| compound | space group | case | method | remark | result |
|---|---|---|---|---|---|
| Ag1 O4 P1 Zn1 | I-4, no. 82 | tin dopant on a phosphorus site, 1 of 5 replaced | r2SCAN+rVV10 | - | substitutional energy 5.94 eV |
| B1 Ba1 S3 | P1, no. 1 | neutral boron vacancy defect (site 2 of 2), 30-atom supercell | TASK | - | computed HOMO-LUMO energy gap ΔEHL 0.762 eV |
| Br1 Eu2 P1 | R-3m, no. 166 | (11-20) face, 8.4 Å thin film | HSE06 | - | ionization energy 3.33 eV |
| Ag3 Cu1 Ge2 S6 | P1, no. 1 | - | BEEF-vdW | doubtful: it includes the strain energy of another functional's geometry | enthalpy of formation -0.26 eV/atom |
| C2 Hf3 N1 | P-3m1, no. 164 | - | HSE06 | - | density of states N(E) averaged over approximately EF ± 0.4 eV 0.121 states/eV per atom |
| Nb1 S2 Se2 Sn1 | C2/m, no. 12 | - | SCAN+rVV10 | - | density of states N(E) averaged over approximately EF ± 0.2 eV 0.405 states/eV per atom |
| Ag1 In1 Y4 | P4/mmm, no. 123 | (110) face, 10.0 Å thin film | LDA | - | density of states N(E) averaged over approximately EF ± 0.2 eV 1.320 states/eV per atom |
| Ge1 Ni1 Y1 | Pnma, no. 62 | tantalum dopant on an yttrium site, 1 of 8 replaced | PBEsol | - | substitutional energy 1.72 eV |
| B2 CoGa | - | tantalum dopant on a cobalt site, 1 of 16 replaced | PBEsol | - | density of states N(E) averaged over approximately EF ± 0.4 eV 0.651 states/eV per atom; electron spin polarization in an energy window around EF 8.34 %; M_tot per cell 4.684 μ_B; maximum local spin moment 0.427 μ_B |
| Au1 P1 Sr1 | P-6m2, no. 187 | (11-20) face, 6.4 Å thin film | LDA | - | workfunction 3.59 eV |
| Bi4 Hf1 Zr3 | Pmmn, no. 59 | sodium dopant on a hafnium site, 1 of 4 replaced | optB88-vdW | - | density of states N(E) averaged over approximately EF ± 0.4 eV 0.587 states/eV per atom |
| O4 Sn1 Sr2 | P42/ncm, no. 138 | selenium dopant on an oxygen site (site 1 of 3), 1 of 16 replaced | r²SCAN | - | lattice parameter a 6.048 angstrom; cell parameter along the c axis 12.24 angstrom; average of the 2 shortest interatomic distances from the doping site 2.491 angstrom; change in average atomic volume 7.423 % |
| Ni4 Si1 | I4/m, no. 87 | (110) face, 7.7 Å thin film | HSE06 | - | density of states N(E) averaged over approximately EF ± 0.2 eV 0.471 states/eV per atom |
| trirutile-type Li2GeF6 | - | (100) face, 9.2 Å thin film | r2SCAN+rVV10 | - | γ_surf 1.10 J m⁻² |
| Au1 Cu2 In4 Ni5 | P3m1, no. 156 | zinc dopant on a copper site (next to 3 Au, 5 In and 6 Ni), 1 of 6 replaced | PBEsol | - | density of states N(E) averaged over approximately EF ± 0.4 eV 0.518 states/eV per atom |
| ZrV3C4 | R-3m | B substituting for C (next to 6 V), 1 in 16 | HSE06 | - | density of states N(E) averaged over approximately EF ± 0.4 eV 0.274 states/eV per atom |
| S4 Se2 Sn3 | R3, no. 146 | 2D slab, 2 layers thick | rVV10 | - | hole conductivity effective mass (directional harmonic mean) 0.521 m0 |
| Mo3 Ta5 | C2/m, no. 12 | (010) face, 6.4 Å thin film | HSE06 | doubtful: it includes the strain energy of another functional's geometry | γ_surf 3.44 J m⁻² |
| Gd2 O7 V2 | P-1, no. 2 | neutral gadolinium vacancy defect (site 2 of 2), 44-atom supercell | HSE06 | not the ground state | computed HOMO-LUMO energy gap ΔEHL 1.472 eV; M_tot per cell 54 μ_B; maximum local spin moment 6.926 μ_B |
| Al1 Pt2 Sb1 Ti2 | I-42d, no. 122 | - | revTPSS | - | hole conductivity effective mass (directional harmonic mean) 1.484 m0 |
| Ge2 Mg1 Pd1 Sr1 | I-4m2, no. 119 | (100) face, 4.3 Å thin film | HSE06 | doubtful | density of states N(E) averaged over approximately EF ± 0.2 eV 0.401 states/eV per atom |
| MnAu14Ge | Amm2 | neutral Au vacancy (site 7 of 7), 32-atom cell, from the pure elements | MACE-MPA-0 (machine-learned potential) | - | defect formation energy 0.38 eV |
| Fe4 Hf5 Zn1 | P4/mmm, no. 123 | (110) face, 4.4 Å thin film | PBEsol | - | workfunction 4.05 eV |
| Ca1 Ir2 Zn4 | I4/mmm, no. 139 | - | PBEsol | - | bulk modulus K 144 GPa |